Simulation summary

We ran HSE06 on Ti3Ir2NiZn3 (P-62m, No. 189) and found that its theoretical bandgap is 0.00 eV.

We ran PBEsol on AuAlS2 (P4_2/m, No. 84) and found that its cell volume per atom is 25.1 Å³/atom.